Computed values

Calculations on As2Ge2NaRb [P3m1, No. 156] with r2SCAN+rVV10 yield an energy above hull of 49 meV/atom, a cohesive energy of 3.06 eV/atom and a density of 4.34 g/cm³. Calculations on Na2PaCl6 (sodium protactinium chloride) [P4_2/mnm, No. 136] with r2SCAN+rVV10 yield an other spins edge below the valence band top of 2.84 eV and an other spins edge above the conduction band bottom of 0.32 eV. With r2SCAN+rVV10, we obtain for FrYS2 (francium yttrium sulfide) [R-3m, No. 166] a mean electron mass of 0.47 m_e. With r2SCAN+rVV10, we obtain for RbMnAuS2 (rubidium manganese gold sulfide) [Cmme, No. 67] a distance to the next valence band of its spin of 0.00 eV. With r²SCAN, we obtain for LaSc4Cu5 intermetallic [P4/mmm, No. 123] a states at the Fermi level per eV per atom of its element (La 5d) of 1.15, a states at the Fermi level per eV per atom of its element (La 4f) of 0.12, a states at the Fermi level per eV per atom of its element (Sc 3d) of 0.73 and a states at the Fermi level per eV per atom of its element (Cu 3d) of 0.097. With r²SCAN, we obtain for CFe3Ge [Cmcm, No. 63] a mean Bader basin volume (Fe) of 10.1 Å³, a mean Bader basin volume (Ge) of 15.3 Å³ and a mean Bader basin volume (C) of 8.6 Å³. Calculations on TiNb4Sn intermetallic [Cmmm, No. 65] with r²SCAN yield a states at the Fermi level of 0.68 per eV per atom. Calculations on K2ZnZr2F12·6H2O [P2_1/c, No. 14] with HSE yield a calculated band gap of 7.58 eV. With r2SCAN+rVV10, we obtain for Ba2CuZn intermetallic [P6_3/mmc, No. 194] a mean Bader basin volume (Ba) of 46.2 Å³, a mean Bader basin volume (Cu) of 25.7 Å³ and a mean Bader basin volume (Zn) of 26.9 Å³. With r²SCAN, we obtain for Sr3TiO5 (strontium titanium oxide) [I4/mcm, No. 140] an electron density of states mass of 2.3 m_e, an effective density of conduction states at 300 K of 8.5e+19 per cm³, a distance to the next conduction band of 0.28 eV, a hole mass of 1.9 m_e, a hole density of states mass of 11 m_e and an effective density of valence states at 300 K of 9.7e+20 per cm³. Calculations on W2Ga5 intermetallic [P4/mbm, No. 127] with r²SCAN yield a reflectance (450 nm) of 48 %, a reflectance (550 nm) of 56 %, a reflectance (633 nm) of 56 % and a reflectance (650 nm) of 56 %. With r²SCAN, we obtain for Ti3CrRu4 intermetallic [P4/mmm, No. 123] a net moment of 0.00 μB/atom. Calculations on Mo2Rh3Zn intermetallic [P4/mmm, No. 123] with r²SCAN yield a shear modulus of 125 GPa, a Young's modulus of 321 GPa, a Poisson ratio of 0.29, a density of 11.1 g/cm³, a hydrostatic bulk modulus of 249 GPa and a universal anisotropy index of 0.52. With r²SCAN, we obtain for MgZn2Ga intermetallic [P4/mmm, No. 123] (remark: metallic, and in good metals electrons carry most of the heat) a bulk over shear modulus of 2.62, a longitudinal sound speed of 4.23 km/s, a transverse sound speed of 2.13 km/s, a mean sound speed of 2.39 km/s, a Debye temperature of 281 K and a minimum lattice thermal conductivity of 0.74 W/(m K). Calculations on Ti4In2CN [P-3m1] with r²SCAN yield a field gradient Vzz (N) of -0.31 ×10²¹ V/m², a field gradient's asymmetry (N) of 0.00, a quadrupole coupling size (N) of 0.153 MHz and a highest NQR line (N) of 0.115 MHz. With r²SCAN, we obtain for SrCr2P2 (strontium chromium phosphide) [I4/mmm, No. 139] a mean spins with what they induce (Cr) of 2.92 μB. With r²SCAN, we obtain for V3Rh5 intermetallic [Amm2, No. 38] a plasma frequency of 3.51 eV, a rms Fermi velocity of 3.31 ×10⁵ m/s, a resistivity times mean free path of 14.3 ×10⁻¹⁶ Ω m², a lowest plasma frequency of 2.79 eV, a highest plasma frequency of 3.97 eV and a resistivity times mean free path along best axis of 11.3 ×10⁻¹⁶ Ω m². With r2SCAN+rVV10 shifted to the HSE06 gap, we obtain for Br2Cl4Cs2Pu [I4/mmm, No. 139] a refractive index at 589 nm (across c) of 1.79 and a refractive index at 589 nm (along c) of 1.84. Calculations on NiPt6Ga2 [C2/m] with r²SCAN yield a resistivity times mean free path along worst axis of 31.6 ×10⁻¹⁶ Ω m². Calculations on Zr4InGaN2 (zirconium indium gallium nitride) [P-6m2, No. 187] with r²SCAN yield a permittivity at 633 nm (ε1) of 5.2 and a permittivity at 633 nm (ε2) of 23. Calculations on BaSnF4 [R-3m] with r²SCAN yield an electrons per atom (filled shells, Ba 5p) of 5.9, a band centre from the valence band top (filled shells, Ba 5p) of -10.69 eV, an electrons per atom (filled shells, Sn 5s) of 1.9, a band centre from the valence band top (filled shells, Sn 5s) of -3.33 eV, an electrons per atom (filled shells, Sn 5p) of 0.7 and a band centre from the valence band top (filled shells, Sn 5p) of -4.11 eV. Calculations on Sc2Ni3Rh intermetallic [R-3m, No. 166] with r²SCAN yield a permittivity at 633 nm (ε1) of -9.5 and a permittivity at 633 nm (ε2) of 29. With r2SCAN+rVV10, we obtain for Se2Ta2Te4W [P3m1, No. 156] a mean Bader charge (Ta) of 1.23 e, a mean Bader charge (W) of 1.23 e, a mean Bader charge (Te) of -0.61 e and a mean Bader charge (Se) of -0.62 e. With r²SCAN, we obtain for Ni8InSn2 intermetallic [Immm, No. 71] a mean Bader charge (Ni) of -0.19 e, a mean Bader charge (In) of 0.48 e and a mean Bader charge (Sn) of 0.51 e.